DFT results

Mn3Ir3Co3Pb2Si [No. 44] / HSE12s / N(E) within ~0.4 eV of EF: 0.351 states/eV per atom / spin polarization ratio near the Fermi energy: -5.19 % / max. atomic spin moment ms: 4.342 Bohr magnetons / mixing energy relative to MnIrCoPb and MnIrCoSi in the F-43m structure: 8.621 meV atom⁻¹
PdCuAsO [No. 129], (100) slab, 3.9 Å slab / LDA (remark: doubtful: it includes the strain energy of another functional's geometry) / specific surface energy: 0.93 J m-2
cesium yttrium thallium selenide CsY2TlSe4 [No. 187] / r²SCAN / harmonic mean of the directional hole effective masses: 0.723 m0
Ba5SrZn6Ga2 [P1], far pair / GGA-PBEsol / N(E) within ~0.4 eV of EF: 0.807 states/eV per atom / pair binding energy (negative = bound): -0.010 eV
nickel niobium germanide NiNbGe2 [No. 129], neutral nickel self-interstitial (Ni_i), 32-site supercell / GGA-PBEsol / spin polarization ratio near the Fermi energy: -6.73 % / max. atomic spin moment ms: 0.226 Bohr magnetons
titanium vanadium nitride TiV2N [No. 129], (100) slab, 9.0 Å slab / r²SCAN / N(E) within ~0.2 eV of EF: 0.845 states/eV per atom
Cd3HgS4 [P1], neutral S vacancy (site 1 of 8), 32-atom cell / HSE / calculated maximum gap around the Fermi energy: 2.162 eV / calculated energy gap between occupied and unoccupied states: 2.162 eV
zirconium niobium vanadium nitride ZrNb4VN6 [No. 146] / r2SCAN-L / N(E) within ~0.4 eV of EF: 0.331 states/eV per atom
ZrSn2Te2Se4 [Cm] / GGA-PBEsol (remark: doubtful: it includes the strain energy of another functional's geometry) / formation energy per atom: -0.54 eV per atom
V4MoIr5 [P4/mmm], (101) surface, 10.8 Å film / PET-OMat-S (machine-learned potential) (remark: doubtful: the cells may differ in a second way, such as a distortion that only some of them made, so their differences needn't come from the stated change) / specific surface energy: 2.63 J m-2
Yb-Pd compound YbPd5 [No. 191] / SevenNet-0 (machine-learned potential) / C44: 36.96 GPa / maximum phonon frequency at Γ (simulation cell): 269.7 1/cm / ν_VRH: 0.346 / aggregate compressional wave velocity VP: 4.092 km s⁻¹ / vt (polycrystal): 1.983 km s⁻¹ / Debye temperature from elastic constants: 252.1 K
In3Al3P5Sb [No. 6], substitutional ruthenium impurity at the indium site (Ru_In) (next to 4 P), site fraction 1/6 / HSE (remark: doubtful: it includes the strain energy of another functional's geometry) / ΔE_sub: 1.70 eV